DFT results

When an unsupported 6-cation-layer ZrO$_2$ (001) slab cleaved from the antipolar Pbca phase (indexed on a 10.1 × 5.3 × 5.1 Å cell, clean surfaces, 1 Al substituting for Zr and 1 interstitial H per 53 Å² cell, dopants in the subsurface cation layer) is calculated with LDA on r2SCAN+rVV10 geometries (remark: not checked against measurements; includes a lasting rearrangement of the host), the Al dopant formation energy with α-Al2O3 and H$_2$O as sources and monoclinic ZrO$_2$ as sink is -0.112 eV per Al and the dopant-induced shift in the vacuum-level step ΔE$_{vac}$ (dopant side minus far side) is 1.12 eV.